At the RPBE//rev-vdW-DF2 level, the reaction Al(EtCp)(CH3)* → Al(CH3)* + (EtCp)* on Al-terminated NiAl(100) (remark: this method puts whole depositions too far uphill; an adsorbate's ring lies on the surface, and has nearly left its metal) shows a reaction energy with each species adsorbed separately of -1.51 eV. At the optB88-vdW//rev-vdW-DF2 level, the reaction ZrCp2Cl2* + H* → ZrCpCl2* + CpH* on Al-terminated D023-ZrAl3(110) (remark: this method puts whole depositions too far uphill) shows a reaction energy with each species adsorbed separately of -0.30 eV.